Calculated properties

PbSnTe2 [Amm2] by DFT (LDA) -> average volume per atom 30.9 Å³ per atom